Within WC, the Ge_O defect (next to 2 Mg and 2 Mo) in Mg2Mo3O8 (space group P63mc, #186) (on 1 of 16 sublattice sites) (remark: doubtful: the cell's symmetry or starting geometry may have kept it from a lower structure) is found to have a density of states within about 0.4 eV of the Fermi level of 0.246 states/eV per atom.
The (11-20) facet of MoRuGe (space group P-6m2, #187) (t_film = 10.5 Å) was studied in r2SCAN+D3(BJ)+SOC (remark: doubtful: it includes the strain energy of another functional's geometry), where its surface energy equals 2.77 J/m².